DFT results

r2SCAN+rVV10 predicts that C8H8Br2N4O2Re (C2/c) has a mean electron mass of 11.00 m_e.
DFT (r2SCAN) gives SnPd7Sb2As2 (I4/mmm) an electrons per atom (filled shells, Pd 4d) of 9.2, a band centre from the Fermi level (filled shells, Pd 4d) of -3.49 eV, an electrons per atom (filled shells, Sn 5s) of 1.4, a band centre from the Fermi level (filled shells, Sn 5s) of -7.91 eV, an electrons per atom (filled shells, Sn 5p) of 2.5 and a band centre from the Fermi level (filled shells, Sn 5p) of -4.42 eV.
r2SCAN+rVV10 predicts that Th2SrSe5 (P2_1/c) has an electrons per atom (filled shells, Th 6d) of 2.3, an electrons per atom (filled shells, Th 5f) of 0.6, a band centre from the valence band top (filled shells, Th 5f) of -1.51 eV, an electrons per atom (filled shells, Se 4p) of 4.6 and a band centre from the valence band top (filled shells, Se 4p) of -2.11 eV.
DFT (r2SCAN) gives GaAu8Mn2 (C2/m) a mean Bader charge (Mn) of 1.04 e, a mean Bader charge (Au) of -0.35 e and a mean Bader charge (Ga) of 0.70 e.
r2SCAN+rVV10 shifted to the HSE06 gap predicts that K2GeSe3 (P-1) has a refractive index at long wavelengths of 2.13, an electronic permittivity of 4.54, a refractive index at 589 nm of 2.26, a birefringence at long wavelengths of 0.112, a birefringence at 589 nm of 0.123 and a Abbe number of 9.8.
r2SCAN+U predicts that NiRa2Te3O12 (R-3m) has a field gradient Vzz (Te) of -28.8 ×10²¹ V/m² and a field gradient's asymmetry (Te) of 0.06.
DFT (r2SCAN) predicts that Mn3Zr2Si (P6_3/mmc) has a shear modulus of 83.8 GPa, a Young's modulus of 190 GPa, a Poisson ratio of 0.13, a density of 6.39 g/cm³, a hydrostatic bulk modulus of 86.4 GPa and a universal anisotropy index of 0.02.
DFT (r2SCAN) gives Th2Li3NaSe6 (C2/m) a nearest neighbours (Li–Se) of 2.66 Å, a nearest neighbours (Th–Se) of 2.75 Å and a nearest neighbours (Na–Se) of 3.00 Å.
DFT (r2SCAN) gives Al2Ag9La3 (Immm) an electrons per atom (filled shells, Al 3p) of 2.5 and a band centre from the Fermi level (filled shells, Al 3p) of -2.71 eV.
r2SCAN+rVV10 gives IrSrSb (C2/m) a unscreened plasma energy of free electrons of 2.38 eV, a least unscreened plasma energy over polarisations of 2.13 eV, a lowest plasmon of 12.41 eV, a plasmonic quality −ε1/ε2 at 633 nm of 0.02, a sunlight absorbed by an opaque piece of 54 % and a daylight through a 10 nm film of 35 %.
DFT (r2SCAN) predicts that SnZnCuHf (Pmmm) has a states at the Fermi level of 0.30 per eV per atom.
r2SCAN shifted to the HSE06 gap gives Ti3Bi2La2O12 (Fmm2) a refractive index at long wavelengths of 2.28, an electronic permittivity of 5.21, a refractive index at 589 nm of 2.36, a birefringence at long wavelengths of 0.013, a birefringence at 589 nm of 0.018 and a Abbe number of 25.
hybrid DFT (HSE06) predicts that SrHfAs2O8 (P-3) has a computed least direct gap of 5.95 eV, a computed band gap with spin-orbit coupling of 5.82 eV and a computed least direct gap with spin-orbit coupling of 5.92 eV.
DFT (r2SCAN) gives paulmooreite (Pb2As2O5) a mean Bader basin volume (Pb) of 24.4 Å³, a mean Bader basin volume (As) of 18.1 Å³ and a mean Bader basin volume (O) of 14.9 Å³.
r2SCAN shifted to the HSE06 gap gives MoBa3O6 (R-3) a refractive index at long wavelengths of 2.05, an electronic permittivity of 4.21, a refractive index at 589 nm of 2.13, a birefringence at long wavelengths of 0.026, a birefringence at 589 nm of 0.028 and a Abbe number of 18.
DFT (r2SCAN) predicts that SiPN3 (P2_1) has a distance to the next valence band of 0.11 eV.